Computed values

crystal & symmetry & system & theory & remark & result \\
\hline
(100)-oriented Ti3Sn surface & No. 139 & film 4.0 angstroms in thickness & r²SCAN & - & electronic density of states near the Fermi level (within about 0.2 eV) 1.042 states/eV per atom \\
Zr2PtGa2 & No. 127 & Nb substitutional on Zr, 1 in every 12 substituted & HSE06 & - & substitution energy E_sub 1.09 eV \\
(010)-oriented ordered Ta0.5Nb0.5P surface & No. 7 & film 4.7 angstroms in thickness & r²SCAN & doubtful & work function 4.59 eV \\
Ni2RhAl4 & No. 139 & - & r²SCAN & - & electronic density of states near the Fermi level (within about 0.4 eV) 0.773 states/eV per atom \\
(10-10)-oriented Hf6GaP2 surface & No. 189 & film 18.5 angstroms in thickness & SOGGA & doubtful: it includes the strain energy of another functional's geometry & γ_surf 2.14 J/m^2 \\
HfZrSbAs & P63mc & Ti substituting for Zr, 1 in 8 & GGA-PBEsol & - & electronic density of states near the Fermi level (within about 0.4 eV) 0.309 states/eV per atom \\
CmPt2 & No. 227 & neutral Pt-site vacancy, simulation box of 24 atoms & LDA & - & electronic density of states near the Fermi level (within about 0.4 eV) 0.696 states/eV per atom; spin polarization ratio near the Fermi energy -26.93 %; total spin moment per cell 55.3 μB; maximum local spin moment 6.641 μB \\
ordered Hf0.6Zr0.4S1.8Te0.2 & - & ultrathin sheet & HLE17 & doubtful & valence band maximum below the vacuum level 6.56 eV \\
AuAl & No. 187 & - & r²SCAN & - & electronic density of states near the Fermi level (within about 0.4 eV) 0.284 states/eV per atom \\
InGaSe3 & No. 11 & ultrathin sheet, 3 ML & r²SCAN+D3(BJ) & doubtful & valence band maximum below the vacuum level 5.79 eV \\
(010)-oriented ordered Cd0.8Hg0.2S0.8Se0.2 surface & No. 8 & film 8.3 angstroms in thickness & SOGGA & - & valence band maximum below the vacuum level 5.74 eV \\
(100)-oriented Sc3SiSe2 surface & No. 71 & film 7.6 angstroms in thickness & LDA & - & work function 3.92 eV \\
(110)-oriented Nb4Mo3Cr surface & No. 123 & film 4.5 angstroms in thickness & SOGGA & doubtful: it includes the strain energy of another functional's geometry & γ_surf 2.95 J/m^2 \\
lutetium oxyselenide & No. 194 & - & mBEEF & - & calculated largest Eg near the Fermi energy 2.814 eV; calculated HOMO-LUMO energy gap ΔEHL 2.814 eV \\
In3AlSb4 & C2 & neutral Al vacancy, 48-atom cell, from the pure elements & optB86b-vdW & doubtful: it includes the strain energy of another functional's geometry & E_f 1.92 eV \\
K3Na3Cd3SnPb2S12 & C2 & - & r²SCAN & - & electron effective mass 0.46 m0 \\